First-principles data

[HSE06, as a correction to r²SCAN+rVV10] CrV5F24 (P-1), (001) surface: E_vac − E_VBM (HSE06) = 10.50 eV, depth of the HSE06 conduction band edge below the vacuum level at the most stable surface = 7.70 eV
[DFT-r2SCAN] ordered Hg0.25Zn0.75Te (No. 121): V/N = 30.1 A^3/atom
[the study of doping limits (r²SCAN, against HSE06's band edges)] AgAlSi3O8 (P-1): depth of the n-type pinning level below the bottom of the conduction band = 2.32 eV
[PBE0] manganotapiolite (Ta2MnO6): heat of formation = -2.79 eV atom⁻¹